crystal  space group  case  theory  remark  result
Sc3Zr2Co2 intermetallic  C2/m  -  BEEF-vdW  doubtful: it includes the strain energy of another functional's geometry  ΔEf -0.21 eV atom⁻¹
ordered MnSe0.5Te0.5  P3m1  -  MACE-MPA-0 (machine-learned potential)  not the ground state  K0 39 GPa
ZrGa3 intermetallic  I4/mmm  -  MS2  -  density of states N(E) averaged over approximately EF ± 0.2 eV 0.272 states/eV per atom; average vF 7.535 10⁵ m/s
LaV2Si2C  P4/mmm  -  r²SCAN  -  density of states N(E) averaged over approximately EF ± 0.2 eV 0.580 states/eV per atom
IrCoZn6 intermetallic  Pmm2  -  HSE06  -  volume 13.4 Å³/atom
Ba2LuScAu2Te6  C2/m  -  LDA  -  computed band-gap energy 0.21 eV
CdHg2S2Se  Cmc2_1  at a pressure of 1.5 GPa  PBEsol  -  volume 25.8 Å³/atom
CuIn2SbSe2  I-4m2  -  MACE-MPA-0 (machine-learned potential)  -  K0 46 GPa
hafnium niobium chromium carbide (HfNb2CrC4)  C2/m  -  MACE-MPA-0 (machine-learned potential)  without LO-TO splitting  highest phonon wavenumber at q = 0 (without LO–TO splitting) 676 cm⁻¹
Co3NiCu2 intermetallic  P4mm  -  SCAN+rVV10  doubtful: it includes the strain energy of another functional's geometry  ΔEf 0.04 eV atom⁻¹
CaGaSn4 intermetallic  Immm  -  r²SCAN  -  ΔEf -0.19 eV atom⁻¹
GePtS3Se  Pm  -  r2SCAN+rVV10  -  reciprocal of the direction-averaged inverse hole effective mass 0.912 mₑ; G_VRH 29.41 GPa; VRH-averaged elastic modulus E 72.28 GPa; Voigt-Reuss-Hill Poisson ratio ν_VRH 0.229
sodium titanium vanadium fluoride (Na4TiVF10)  C2/m  -  PBEsol  -  maximum local spin moment 1.690 μB
SrCaPb intermetallic  Pnma  +2.4% shear deformation between [010] and [001]  LDA  doubtful: the gap is so narrow that the bands may be inverted  reciprocal of the direction-averaged inverse hole effective mass 0.208 mₑ
TiCo5 intermetallic  F-43m  -  r²SCAN  doubtful  unit-cell parameter a 6.568 Å; density 8.031 g/cm³; avg. NN distance rNN 2.452 Å
strontium aluminum telluride (Sr2Al2Te5)  P-3m1  -  HSE12s  -  computed band-gap energy 0.87 eV